Computed values

crystal, space group, theory, remark, result
Sc2TaRu5Si2, "P4/mbm, #127", r2SCAN, -, ε2^inter(3 eV) 23; ε2^inter(5 eV) 15
SrPdIn3, "I4mm, #107", r2SCAN, "metallic, and in good metals electrons carry most of the heat", K/μ 2.93; longitudinal speed of sound 3.46 km/s; transverse sound velocity 1.68 km/s; Debye velocity 1.88 km/s; Debye temperature TD 190 K; glass limit of κ_lat 0.44 W/m·K